First-principles data

crystal; symmetry; case; functional; remark; result
SrMgGa3; I-4m2; -; r2SCAN; without LO-TO splitting; top zone-centre optical mode 251 1/cm
In4TeSe2S; Cm; (100) in-plane biaxial strain of -1.5%; r²SCAN+D3(BJ); -; "unit-cell edge length a 17.47 Å; lattice parameter b 4.002 Å; lattice parameter c 6.915 Å; calculated density 5.394 g/cc; average nearest-neighbor distance ⟨dNN⟩ 2.615 Å; distance from selenium to the closest atom in its first coordination shell 2.616 Å"
ZrPdIn5; P4/mmm; -; r²SCAN+SOC; -; E_form -0.35 eV/atom
LaCuAlSi2; I-4m2; -; HSE12s; -; density of electronic states g(E) within roughly 0.2 eV on either side of the Fermi level 0.353 states/eV per atom
CsH2P; Amm2; -; PBEsol; -; "mean clamped-ion dielectric constant 4.226; long-wavelength index of refraction (isotropic average) 2.056"
La2PdSi; Amm2; fixed La2CuSi cell; N12; -; calculated energy gap 0.00 eV
L12 HfPt3; Pm-3m; -; LDA; without LO-TO splitting; top zone-centre optical mode 173 1/cm
KCuCdS2; Cmme; -; LDA+U; -; V/N 22.1 Å³/atom
LuAs2O4Cl; P4/mmm; -; PBEsol+D3; doubtful: it includes the strain energy of another functional's geometry; E_form -1.86 eV/atom
Mg2HgZn2O5; R3m; -; MACE-MPA-0 (machine-learned potential); without LO-TO splitting; top zone-centre optical mode 550 1/cm
PtAl; Pnma; -; PBEsol; -; V/N 15.1 Å³/atom
ScGe2 (scandium digermanide); Cmcm; (001) in-plane biaxial strain of +2%; r²SCAN+D3(BJ); -; V/N 18.5 Å³/atom